First-principles data

TiSn2PtS8 (Cm) / hybrid DFT (HSE06) / theoretical Eg^dir: 1.102 eV